Computed values

LaGa2 [P6/mmm], (11-20) surface, 10.7 Å film | DFT-PBE | workfunction 3.82 eV
scandium aluminum nitride Sc2AlN3 [No. 164] | PET-OMat-S (machine-learned potential) | volume 10.5 Å³/atom